Simulation summary

Task: estimate the PBEsol on r2SCAN+rVV10 geometries result for a free-standing (001) slab of nonpolar orthorhombic (Pbcn) ZrO2 with 8 cation layers (Miller indices referred to a 5.0 × 5.6 × 5.2 Å cell, clean surface) (remark: not checked against measurements).
Answer: parent bulk phase energy with the monoclinic (P21/c) bulk set to zero 159.5 meV per cation

Q: What does one-shot HSE06 on r2SCAN+rVV10 orbitals and geometries give for a free-standing (011) film of 8 cation layers cut from polar orthorhombic (Pmn21) HfO2 (indexed on a 3.4 × 5.1 × 3.8 Å cell, bare, faces named by its polarization as cut) (remark: not checked against measurements)?
A: The parent bulk phase energy with the monoclinic (P21/c) bulk set to zero is 136.2 meV per cation.

Task: estimate the r2SCAN+rVV10 result for a free-standing (112) slab of tetragonal (P42/nmc) Hf0.5Zr0.5O2 with 8 cation layers (orientation referred to a 3.6 Å × 3.6 Å × 5.2 Å cell, cation planes alternately Hf and Zr, peroxide formed by adding 3 O per 37 Å² to each face) (remark: not checked against measurements).
Answer: parent bulk phase energy with the monoclinic (P21/c) bulk set to zero 94.9 meV per cation